Simulation summary

compound  symmetry  case  method  remark  result
Pb4SSe2Te  R3m  at 6 GPa  SevenNet-0 (machine-learned potential)  -  lowest optical-branch frequency at the BZ center (negative for an imaginary mode) 41.33 cm⁻¹
In2Si2O7  P21/c  -  DFT-HSE06  -  mean Si–neighbor distance (4 nearest neighbors) 1.624 angstrom
LiTiIrSn  F-43m  -  DFT-PBEsol  doubtful  mean electronic dielectric constant ε∞ 19.62; direction-averaged n(0) 4.429
Ag2HgSiSTe3  Cm  -  DFT-r2SCAN  without LO-TO splitting  ω_max(Γ) 520 cm⁻¹